DFT results

Within PET-OMat-S (machine-learned potential), Pu₃Ge in #99 (remark: doubtful) is found to have a shear modulus (Hill average) of 38.89 GPa, a Young's modulus (Hill average) of 86.34 GPa, an elastic constant C11 of 62.51 GPa, an elastic constant C12 of 24.15 GPa, an elastic constant C13 of 24.22 GPa and an elastic constant C33 of 62.01 GPa.
NiTe₂ in #205 was studied in DFT (PBEsol), where its shear modulus (Hill average) equals 40.83 GPa, its Young's modulus (Hill average) equals 107.0 GPa, its elastic constant C11 equals 155.0 GPa, its elastic constant C12 equals 62.97 GPa, its elastic constant C44 equals 37.71 GPa and its Poisson's ratio (Hill average) equals 0.310.
Mn6Fe3Co2Ni in Cc was studied in MEAM (force field), where its shear modulus (Hill average) equals 49.30 GPa, its Young's modulus (Hill average) equals 134.4 GPa, its highest zone-centre vibration of the computed cell equals 260.8 cm⁻¹, its energy relative to the Cm order with 67% unlike pairs equals -0.030 meV/atom, its Poisson's ratio (Hill average) equals 0.363 and its longitudinal speed of sound in a polycrystal equals 5.386 km/s.
Within PET-OMat-S+D3(BJ) (machine-learned potential), MgCd4SeTe4 in R3m is found to have a shear modulus (Hill average) of 11.80 GPa, a Young's modulus (Hill average) of 32.30 GPa, an elastic constant C11 of 61.64 GPa, an elastic constant C12 of 33.64 GPa, an elastic constant C13 of 28.78 GPa and an elastic constant C33 of 65.07 GPa.
Within MACE-MPA-0 (machine-learned potential), LuPt₃Ge in #99 is found to have a shear modulus (Hill average) of 21.63 GPa, a Young's modulus (Hill average) of 59.03 GPa, an elastic constant C11 of 128.1 GPa, an elastic constant C12 of 68.22 GPa, an elastic constant C13 of 40.36 GPa and an elastic constant C33 of 108.0 GPa.
Sc₃NbMn₄ in #47 was studied in MACE-MPA-0 (machine-learned potential), where its shear modulus (Hill average) equals 45.28 GPa, its Young's modulus (Hill average) equals 107.8 GPa, its Poisson's ratio (Hill average) equals 0.190, its longitudinal speed of sound in a polycrystal equals 4.557 km/s, its transverse speed of sound in a polycrystal equals 2.820 km/s and its elastic Debye temperature equals 365.1 K.
Ca2SnO4 in I4/mmm (at 16 GPa) was studied in WC, where its shear modulus (Hill average) equals 84.14 GPa, its Young's modulus (Hill average) equals 220.8 GPa, its elastic constant C11 equals 375.3 GPa, its elastic constant C12 equals 77.81 GPa and its elastic constant C13 equals 122.5 GPa.
LaSc6AlN8 in C2/m was studied in PET-OMAD-S (machine-learned potential), where its shear modulus (Hill average) equals 110.2 GPa, its Young's modulus (Hill average) equals 275.5 GPa, its Poisson's ratio (Hill average) equals 0.251, its longitudinal speed of sound in a polycrystal equals 8.269 km/s, its transverse speed of sound in a polycrystal equals 4.771 km/s and its elastic Debye temperature equals 693.8 K.